First-principles data

double perovskite Ba2YSbO6 (Fm-3m) was studied in derived from a search for surface states (r2SCAN), where its surface-to-bulk band gap ratio (semilocal DFT) equals 53 %. BaGe2O5 (Cmce) was studied in derived from a search for surface states (r2SCAN), where its surface-to-bulk band gap ratio (semilocal DFT) equals 100 %. Zn2AlO2N (Cmc2_1) was studied in derived from a search for surface states (r2SCAN) (remark: may differ on a face or cut of like energy), where its surface-to-bulk band gap ratio (semilocal DFT) equals 83 %. Within derived from a search for surface states (r2SCAN+rVV10), trechmannite (AgAsS2) (remark: may differ on a face or cut of like energy) is found to have a surface-to-bulk band gap ratio (semilocal DFT) of 88 %. ordered Mg0.5Cd0.5GeP2 (I-4) was studied in derived from a search for surface states (r2SCAN) (remark: may differ on a face or cut of like energy), where its surface-to-bulk band gap ratio (semilocal DFT) equals 60 %. TlTeS (P1) was studied in derived from a search for surface states (r2SCAN+rVV10), where its surface-to-bulk band gap ratio (semilocal DFT) equals 100 %. ordered Sc0.5In0.5N (Pna2_1) was studied in derived from a search for surface states (r2SCAN) (remark: may differ on a face or cut of like energy), where its surface-to-bulk band gap ratio (semilocal DFT) equals 67 %. Ag2BeSiS4 (I-4) was studied in derived from a search for surface states (r2SCAN+rVV10) (remark: may differ on a face or cut of like energy; a learned potential puts a cut that couldn't be used 0.10 J/m² lower), where its surface-to-bulk band gap ratio (semilocal DFT) equals 93 %. the yttrium bismuth oxide YBi15O24 (Pm) was studied in derived from a search for surface states (r2SCAN) (remark: may differ on a face or cut of like energy; a learned potential puts a cut that couldn't be used 0.12 J/m² lower; the crystal distorts in a learned potential), where its surface-to-bulk band gap ratio (semilocal DFT) equals 93 %. MgSnO3 (R3c) was studied in derived from a search for surface states (r2SCAN), where its surface-to-bulk band gap ratio (semilocal DFT) equals 55 %. Within derived from a search for surface states (r2SCAN), the lutetium aluminum oxide LuAlO3 (Pnma) (remark: may differ on a face or cut of like energy) is found to have a surface-to-bulk band gap ratio (semilocal DFT) of 58 %. Within derived from a search for surface states (r2SCAN), orthorhombic MgSiN2 is found to have a surface-to-bulk band gap ratio (semilocal DFT) of 57 %. Within derived from a search for surface states (r2SCAN+rVV10), In2AlP3 (I-4m2) (remark: may differ on a face or cut of like energy) is found to have a surface-to-bulk band gap ratio (semilocal DFT) of 80 %. Within derived from a search for surface states (r2SCAN), the beryllium phosphide BeP2 (C2/c) (remark: may differ on a face or cut of like energy) is found to have a surface-to-bulk band gap ratio (semilocal DFT) of 98 %. ordered Mg0.5Hg0.25Zn0.25Se (I-42m) was studied in derived from a search for surface states (r2SCAN) (remark: may differ on a face or cut of like energy), where its surface-to-bulk band gap ratio (semilocal DFT) equals 98 %. ordered Mg0.5Zn0.5O (P3m1) was studied in derived from a search for surface states (r2SCAN) (remark: may differ on a face or cut of like energy), where its surface-to-bulk band gap ratio (semilocal DFT) equals 89 %. Within derived from a search for surface states (r2SCAN), layered perovskite Sr2Nb2O7 (Cmc2_1) is found to have a surface-to-bulk band gap ratio (semilocal DFT) of 99 %. the actinium gallium oxide AcGaO3 (Pm-3m) was studied in derived from a search for surface states (r2SCAN) (remark: may differ on a face or cut of like energy), where its surface-to-bulk band gap ratio (semilocal DFT) equals 72 %. AgAl3As2Se2 (P-4m2) was studied in derived from a search for surface states (r2SCAN), where its surface-to-bulk band gap ratio (semilocal DFT) equals 100 %. ordered Mg0.25Cd0.75O (P-43m) was studied in derived from a search for surface states (r2SCAN), where its surface-to-bulk band gap ratio (semilocal DFT) equals 70 %. Within derived from a search for surface states (r2SCAN), Cu2MgSiSe2S2 (C2) is found to have a surface-to-bulk band gap ratio (semilocal DFT) of 100 %. cubic InP (F-43m) was studied in derived from a search for surface states (r2SCAN), where its surface-to-bulk band gap ratio (semilocal DFT) equals 100 %. Within derived from a search for surface states (r2SCAN), Mg2ZnO3 (P-3m1) is found to have a surface-to-bulk band gap ratio (semilocal DFT) of 86 %.